Simulation summary

At the r2SCAN+rVV10 level, a cluster of 6 Ni atoms on α-cristobalite SiO2(101) terminated by 2.4 OSi(CH3)3 and 2.4 OH groups per square nanometer (putative global minimum, unreacted with the surface) (remark: this method missed its lab check; may include a change of the surface itself; an atom lies within the surface; rests on an intact structure that is metastable against reacting with the surface) shows an energy per atom relative to the bulk metal of 2.14 eV, a binding energy per atom against free atoms (positive if bound) of 2.71 eV, an energy to split into adsorbed clusters of 4 and 2 atoms of 2.33 eV and an energy to split into adsorbed clusters of 3 and 3 atoms of 2.16 eV.